rev-vdW-DF2 gives the Cu_Al defect 2.2 Å beneath the Al/Ir-terminated (110) surface of IrAl a h_Cu above the clean-surface top atomic plane of -2.30 Å, a Cu offset from the lattice site of 0.06 Å, a closest copper–iridium contact distance of 2.54 Å, a closest copper–aluminum contact distance of 2.95 Å, a Cu Bader charge of 0.25 e and a largest atomic displacement in the host lattice of 0.07 Å.
rev-vdW-DF2 predicts that Cu_Ta in TaSi2(10-12) (Si-terminated, site depth 3.3 Å) has a h_Cu above the clean-surface top atomic plane of -3.54 Å, a Cu offset from the lattice site of 0.30 Å, a closest copper–silicon contact distance of 2.49 Å, a closest copper–tantalum contact distance of 2.98 Å, a Cu Bader charge of -0.06 e and a largest atomic displacement in the host lattice of 0.36 Å.
rev-vdW-DF2 predicts that substitutional Cu at the Si site 2.6 Å below the Si-terminated (011) surface of MnP-type RhSi (lattice constants ordered b < a < c) has a h_Cu above the clean-surface top atomic plane of -2.51 Å, a Cu offset from the lattice site of 0.09 Å, a closest copper–rhodium contact distance of 2.50 Å, a closest copper–silicon contact distance of 2.54 Å, a Cu Bader charge of 0.09 e and a largest atomic displacement in the host lattice of 0.24 Å.
rev-vdW-DF2 gives Cu_Zr in ZrSi2(021) (Si-terminated, site depth 1.1 Å) (axes c < a < b) a h_Cu above the clean-surface top atomic plane of -1.46 Å, a Cu offset from the lattice site of 0.48 Å, a closest copper–silicon contact distance of 2.43 Å, a Cu Bader charge of -0.07 e and a largest atomic displacement in the host lattice of 0.60 Å.
rev-vdW-DF2 predicts that a single Cu-for-Mo substitution 0.1 Å deep in the Mo/Si-terminated (110) slab of tetragonal MoSi2 has a h_Cu above the clean-surface top atomic plane of -0.30 Å, a Cu offset from the lattice site of 0.20 Å, a closest copper–silicon contact distance of 2.43 Å, a Cu Bader charge of -0.18 e and a largest atomic displacement in the host lattice of 0.09 Å.
rev-vdW-DF2 predicts that Cu in place of one Co atom 4.3 Å below the Co/Si-terminated CoSi(100) surface has a h_Cu above the clean-surface top atomic plane of -4.35 Å, a Cu offset from the lattice site of 0.02 Å, a closest copper–silicon contact distance of 2.39 Å, a closest copper–cobalt contact distance of 2.64 Å, a Cu Bader charge of -0.14 e and a largest atomic displacement in the host lattice of 0.09 Å.
rev-vdW-DF2 predicts that Cu in place of one Al atom in the top plane of the Al-terminated RuAl(100) surface has a h_Cu above the clean-surface top atomic plane of 0.20 Å, a Cu offset from the lattice site of 0.20 Å, a closest copper–ruthenium contact distance of 2.57 Å, a closest copper–aluminum contact distance of 2.94 Å, a Cu Bader charge of -0.06 e and a largest atomic displacement in the host lattice of 0.06 Å.
rev-vdW-DF2 predicts that Cu_Nb in NbSi2(10-12) (Si-terminated, site depth 3.3 Å) has a h_Cu above the clean-surface top atomic plane of -3.52 Å, a Cu offset from the lattice site of 0.28 Å, a closest copper–silicon contact distance of 2.49 Å, a closest copper–niobium contact distance of 2.99 Å, a Cu Bader charge of -0.08 e and a largest atomic displacement in the host lattice of 0.36 Å.